Compound  Method  Remark  Formation energy (against CH4(g), H2O(g) and H2(g)) [eV]
CCCH2O adsorbed on Ir(100)  rev-vdW-DF2  this method missed its lab check  3.37